Simulation summary

r2SCAN+rVV10 run on initially clean TiO2-terminated tetragonal SrTiO3(001) slab with 2.5 HF per square nanometre adsorbed, 1.21 nm² cell (remark: a rebuilt layer, which a real surface needn't reach) finished: average Bader charge, before surface modification, on surface Ti atoms that receive 2 added F = 2.29 e, avg. Bader partial charge, surface Ti carrying 2 added F, after modification = 2.36 e, mean d(Ti–O) of intact back bonds, pre-modification, surface Ti receiving 2 added F = 1.926 Å, mean d(Ti–O) of intact back bonds, post-modification, surface Ti with 2 added F = 1.934 Å